We ran r2SCAN meta-GGA on a neutral bismuth vacancy defect in monoclinic barium bismuthate [C2/m] and found that its total magnetic moment change ΔM upon vacancy formation is 0.00 Bohr magnetons.
We ran r2SCAN meta-GGA on monoclinic NiB48As8 [Cm] and found that its compression modulus is 193 GPa.
We ran r2SCAN meta-GGA on rhombohedral Nb3Tl4NaO14 [R-3m] and found that its mean atomic volume is 13.2 Å^3/atom.
We ran r2SCAN meta-GGA on the (101) surface of tetragonal Os4Ac3Ge13 [I-4m2] (alternate slab termination) and found that its surface energy is 0.97 J/m².
When CaThGe3O9 [R-3] is calculated with r2SCAN meta-GGA, the high-frequency dielectric constant ε∞ (r2SCAN) is 3.78.
We ran r2SCAN meta-GGA on the (021) surface of orthorhombic sodium tellurate (Na2TeO4) [Pbam] and found that its surface energy is 0.76 J/m².
We ran a learned potential, on slabs that it relaxed and DFT didn't on CdIn2Te4 [P-42m] and found that its ⟨γ⟩_Wulff (MLIP-relaxed slabs, not DFT-relaxed) is 0.51 J/m², its area fraction of the dominant facet family in the Wulff shape (MLIP-relaxed slabs, no DFT relaxation) is 41 %, its flatness of the equilibrium crystal shape from slabs relaxed with a machine-learning potential rather than DFT is 1.19, its elongation of the equilibrium crystal shape from slabs relaxed with a machine-learned potential rather than DFT is 1 and its sphericity Ψ of the Wulff construction from slabs optimized with a machine-learned interatomic potential and not with DFT is 0.93.
We ran r2SCAN meta-GGA on tetragonal Pt20Co4BP3 [P4/mmm] (remark: the magnetic order is undecided) and found that its net magnetization is 0.00 μB per atom.
When triclinic Pr10Ge6O27 [P1] is calculated with HSE06 hybrid DFT (remark: 4f levels left out), the calculated smallest direct gap is 5.18 eV.
We ran r2SCAN+rVV10 on the (01-12) surface of trigonal Pb2SrTeSe2 [P-3m1] and found that its valence band maximum below the vacuum level is 4.58 eV.
When a neutral oxygen vacancy defect in cubic Si3As2O9 [I-43m] is calculated with r2SCAN meta-GGA, the total magnetic moment change ΔM upon vacancy formation is 0.00 Bohr magnetons.
We ran r2SCAN meta-GGA on YV31C31H [C2/m] and found that its net magnetization is 0.00 μB per atom.
When trigonal potassium nickel(IV) periodate (KNiIO6) [P312] is calculated with a fit to the RPA's screening (on r2SCAN's bands), the inverse screening radius is 1.29 Å⁻¹.
When monoclinic VAg2KO4 [C2/c] is calculated with r2SCAN+rVV10, the electron effective mass is 1.39 mₑ.
We ran r2SCAN meta-GGA on Mg2Ti3Pd23 [R-3m] and found that its formation energy from the elements is -0.44 eV per atom.
When hexagonal scandium selenite (Sc2(SeO3)3) [P63/m] is calculated with r2SCAN+rVV10, the formation energy from the elements is -1.97 eV per atom. In experiments on Sc2(SeO3)3 (amorphous), the formation enthalpy is -660.91 kcal/mol (298 K, solution calorimetry).